Calculated properties

Task: estimate the rev-vdW-DF2 result for ordered MoS0.5Te1.5 (Imm2, #44) ((010) biaxial strain, ε = +1%).
Answer: CBM effective mass 0.64 m0

Q: What does r2SCAN+rVV10 give for ordered Mo0.25W0.75S2 (Imm2, #44) ((010) biaxial strain, ε = -2%) (remark: doubtful)?
A: The CBM effective mass is 0.52 m0.

Q: What does DFT-PBE give for Mg2TlInH6 (P4/mmm, #123) (ε_biax = +3.6% in the (100) plane, all other strains zero)?
A: The CBM effective mass is 0.25 m0.

Q: What does optB88-vdW give for Pb3HfTi2O9 (Cmmm, #65) (under an applied pressure of 4 GPa) (remark: doubtful)?
A: The CBM effective mass is 0.72 m0.

Q: What does DFT-PBEsol give for TiSi2O6 (C222, #21) (remark: doubtful)?
A: The CBM effective mass is 3.14 m0.

Q: What does DFT-r2SCAN give for LaScAl2O6 (Fm-3m)?
A: The CBM effective mass is 0.79 m0.

Q: What does DFT-PBE give for Ag3ClBr2 (P-3m1, #164)?
A: The CBM effective mass is 0.21 m0.

Task: estimate the DFT-PBE result for fluorite cadmium difluoride.
Answer: CBM effective mass 0.38 m0
Experiment gives CdF2 (Fm-3m) an electron mass of 0.4 m_e.

Q: What does DFT (LDA) give for CaZn3O4 (Amm2) (-1% biaxial strain in the (010) plane)?
A: The CBM effective mass is 0.25 m0.

Task: estimate the DFT (LDA) result for MgZnSSe (P3m1, #156) (same cell size and shape as CdZnSSe).
Answer: CBM effective mass 0.15 m0

Q: What does DFT-PBEsol give for Li2SrNb2O7 (Cmcm) (-1.5% uniaxial strain along [010])?
A: The CBM effective mass is 0.45 m0.

Q: What does DFT-PBEsol give for ZnN2H4Te (P2_1, #4)?
A: The CBM effective mass is 0.42 m0.